DFT results

Calculations on NaAg3F4 in Pm-3m with PBE+rVV10L (remark: doubtful: it includes the strain energy of another functional's geometry) yield an energy of mixing from AgF and NaF in the Fm-3m structure of 17.09 meV/atom.